clean Ru(0001) surface, adsorbed product of the step Ni(CO)4 → Ni(CO)3* + CO*, surface coverage 0.99 nm⁻² | r²SCAN on r²SCAN+rVV10 geometries (remark: the product may have lower forms) | Φ (with adsorbate) 5.61 eV
clean Mo(110) surface, intact adsorbed HfCp(NMe2)3, surface coverage 0.89 nm⁻² | r²SCAN on r²SCAN+rVV10 geometries | Φ (with adsorbate) 3.00 eV